DFT results

At the r2SCAN meta-GGA level, Hf3GeAs2 in Immm shows a wavelength (dip in reflectance) of 690 nm and a reflectance (dip in reflectance) of 35 %.
According to r2SCAN meta-GGA, hexagonal ZnPd6Sb2 in #189 has a wavelength (dip in reflectance) of 720 nm and a reflectance (dip in reflectance) of 52 %.
According to r2SCAN meta-GGA, orthorhombic Al4Cu2Ir in #65 has a wavelength (dip in reflectance) of 670 nm and a reflectance (dip in reflectance) of 44 %.
According to r2SCAN meta-GGA, Sc2ZrTiN4 in P2/m has a wavelength (dip in reflectance) of 540 nm and a reflectance (dip in reflectance) of 11 %.
At the r2SCAN meta-GGA level, orthorhombic Sn3GaSr2 in #25 shows a wavelength (dip in reflectance) of 720 nm and a reflectance (dip in reflectance) of 41 %.
According to r2SCAN meta-GGA, rhombohedral Al3Ni4Si in #146 has a wavelength (dip in reflectance) of 650 nm and a reflectance (dip in reflectance) of 44 %.
At the r2SCAN meta-GGA level, rhombohedral Al7Ca2 in #166 shows a wavelength (dip in reflectance) of 500 nm and a reflectance (dip in reflectance) of 68 %.
At the r2SCAN meta-GGA level, BaSrZn2Si2 in P-3m1 shows a wavelength (dip in reflectance) of 440 nm and a reflectance (dip in reflectance) of 33 %.
At the r2SCAN meta-GGA level, MoMnIrGe in F-43m shows a wavelength (dip in reflectance) of 660 nm and a reflectance (dip in reflectance) of 50 %.
At the r2SCAN meta-GGA level, orthorhombic HgRuTh in #63 shows a wavelength (dip in reflectance) of 560 nm and a reflectance (dip in reflectance) of 52 %.
At the r2SCAN+rVV10 level, monoclinic ordered TiTe1.5Se0.5 in #6 shows a wavelength (dip in reflectance) of 600 nm and a reflectance (dip in reflectance) of 32 %.
At the r2SCAN meta-GGA level, orthorhombic Au2Pd3Ba8 in #65 shows a wavelength (dip in reflectance) of 480 nm and a reflectance (dip in reflectance) of 25 %.
At the r2SCAN meta-GGA level, tetragonal Mn2ErSi2 in #139 shows a wavelength (dip in reflectance) of 510 nm and a reflectance (dip in reflectance) of 44 %.
According to r2SCAN meta-GGA, tetragonal RhRu2Zr3 in #123 has a wavelength (dip in reflectance) of 530 nm and a reflectance (dip in reflectance) of 44 %.
According to r2SCAN meta-GGA, cubic RuMn2V in #216 has a wavelength (dip in reflectance) of 700 nm and a reflectance (dip in reflectance) of 51 %.
According to r2SCAN meta-GGA, Fe7Ir in Im-3m has a wavelength (dip in reflectance) of 390 nm and a reflectance (dip in reflectance) of 46 %.
At the r2SCAN meta-GGA level, tetragonal Al4Cr2Sc in #139 shows a wavelength (dip in reflectance) of 520 nm and a reflectance (dip in reflectance) of 49 %.
At the r2SCAN meta-GGA level, NbPd4Pt4 in I4/mmm shows a wavelength (dip in reflectance) of 620 nm and a reflectance (dip in reflectance) of 63 %.
According to r2SCAN meta-GGA, ZrSnGe in Cmcm has a wavelength (dip in reflectance) of 700 nm and a reflectance (dip in reflectance) of 54 %.
According to r2SCAN meta-GGA, tetragonal NbTaLaGe2 in #119 has a wavelength (dip in reflectance) of 450 nm and a reflectance (dip in reflectance) of 47 %.
At the r2SCAN meta-GGA level, orthorhombic AlCa2 in #62 shows a wavelength (dip in reflectance) of 620 nm and a reflectance (dip in reflectance) of 56 %.
At the r2SCAN+rVV10 level, tetragonal SnIrBa2N in #123 shows a wavelength (dip in reflectance) of 470 nm and a reflectance (dip in reflectance) of 38 %.
At the r2SCAN meta-GGA level, MgZrNiZn in F-43m shows a wavelength (dip in reflectance) of 580 nm and a reflectance (dip in reflectance) of 42 %.
At the r2SCAN meta-GGA level, orthorhombic PtIrRhZr in #47 shows a wavelength (dip in reflectance) of 600 nm and a reflectance (dip in reflectance) of 47 %.